Computed values

With ωB97M-V//r2SCAN+rVV10, we obtain for the reaction Mo(CO)6 → Mo(CO)5* + CO on amorphous SiO2 surface with 4.1 F atoms per nm² (1.45 nm² cell) (remark: r2SCAN+rVV10 missed its lab check on barriers; one patch of a glass that a learned potential made; the saddle may be that of another motion; the slab has a lower form) a ΔE‡ (from the adsorbed state) of 1.47 eV and an apparent barrier (transition state vs. separated reactants) of 0.79 eV.